DFT results

Al₄Cu₆NiCo (space group C2/m) was studied in PET-OMat-S (machine-learned potential), where its ΔH_f equals -0.02 eV/atom.
Ru₃CoNi₂Si₄ (space group P2/m) was studied in MACE-MPA-0 (machine-learned potential), where its ΔH_f equals -0.34 eV/atom.
ZnCd₃STe₃ (space group Amm2) was studied in r2SCAN, where its ΔH_f equals -0.56 eV/atom.
BiSbSe2Te (space group R3m) was studied in r²SCAN+D4 (remark: doubtful: it includes the strain energy of another functional's geometry), where its ΔH_f equals -0.27 eV/atom.
Within HSE06, InTi₄MgN₂ (space group P-6m2) (remark: doubtful: it includes the strain energy of another functional's geometry) is found to have a ΔH_f of -1.08 eV/atom.
AlScGaN₂P (space group Cm) was studied in r2SCAN, where its ΔH_f equals -0.98 eV/atom.
Pd₂Pt₄V (space group C2/m) was studied in rev-vdW-DF2 (remark: doubtful: it includes the strain energy of another functional's geometry), where its ΔH_f equals -0.26 eV/atom.
NiAu4 (space group I4/m) was studied in PBEsol, where its ΔH_f equals 0.05 eV/atom.
Within PBEsol, Zn₃Cu₂Sc₂ (space group C2/m) is found to have a ΔH_f of -0.31 eV/atom.
Within MACE-MPA-0 (machine-learned potential), In₃As₂Sb (space group Cmc2₁) is found to have a ΔH_f of -0.20 eV/atom.
Within r²SCAN+rVV10, a free-standing 2D crystal of CdCa₂I₆ (space group P-31m) (1L nanosheet) is found to have a ΔH_f of -1.67 eV/atom.
Within r²SCAN+SOC, Ru₂TaTi₃ (space group P4/mmm) is found to have a ΔH_f of -0.56 eV/atom.
NaTaN2 (space group I-42d) was studied in LDA (remark: doubtful: it includes the strain energy of another functional's geometry), where its ΔH_f equals -1.10 eV/atom.
LuH₂Br (space group R-3m) was studied in PET-OMAD-S+D3(BJ) (machine-learned potential), where its ΔH_f equals -1.04 eV/atom.
Within r²SCAN+rVV10, trimagnesium dinitride (space group Ia-3) is found to have a ΔH_f of -0.96 eV/atom. As measured, it has a formation enthalpy of -461.2 kJ/mol (298 K).
Within PBEsol, Al₄Ti (space group I4/m) is found to have a ΔH_f of -0.22 eV/atom.